crystal & space group & theory & density of states within about 0.4 eV of the Fermi level [states/eV per atom] \\
\hline
RhPt3Sb8 & R-3 & WC & 0.391 \\